{"compound": "YAg", "space_group": "R-3m", "method": "r2SCAN", "cell parameter a [Å]": 5.124, "cell length c [Å]": 6.285, "mass per unit volume [g/cm3]": 6.859, "average nearest-neighbor distance [Å]": 3.138, "Ag–neighbour distance averaged over the 8 closest atoms [Å]": 3.139}
{"compound": "orthorhombic MnNiGe", "space_group": "Pnma", "system": "neutral Ge on the Mn site (GeMn), supercell size: 24 atoms", "method": "r2SCAN+rVV10", "density of states within about 0.4 eV of the Fermi energy [states/eV per atom]": 0.446, "spin polarization near E_F [%]": -14.79, "total spin magnetic moment of the cell [μB]": 23.94, "largest atomic spin magnetic moment [μB]": 3.680}
{"compound": "L10 AuCu", "space_group": "P4/mmm", "system": "vanadium at the Au position, 1 of 16 replaced", "method": "PBEsol", "cell parameter a [Å]": 2.812, "cell length c [Å]": 3.575, "avg. dopant–NN distance (12 neighbors) [Å]": 2.689, "atomic volume change ΔΩ/Ω_0 [%]": -0.459}
{"compound": "YRh3P", "space_group": "I4mm", "system": "Co at the Rh position (CoRh) (12-fold site), 1 of 15 replaced", "method": "SevenNet-l3i5 (machine-learned potential)", "substitutional energy [eV]": 0.45}
{"compound": "TaPd5Al4", "space_group": "P4/mmm", "method": "PBEsol", "computed E_g [eV]": 0.00}
{"compound": "SnGe2Si2C", "space_group": "Cm", "method": "PBEsol", "remark": "doubtful: the cell and its end members may not have kept one structure", "Ge3Si2C–Sn3Si2C mixing energy (Cm endmembers as reference) [meV per atom]": 40.52}
{"compound": "YScN2", "space_group": "C2", "system": "neutral N vacancy (VN) (site 1 of 3), 36-atom cell, chemical potentials of the pure elements", "method": "PBEsol", "energy of formation [eV]": 3.28}
{"compound": "Ba3LaAg4", "space_group": "P4/mmm", "method": "r2SCAN", "cell parameter a [Å]": 3.999, "cell length c [Å]": 16.17, "mass per unit volume [g/cm3]": 6.309, "average nearest-neighbor distance [Å]": 3.389, "closest atom–atom distance [Å]": 3.178}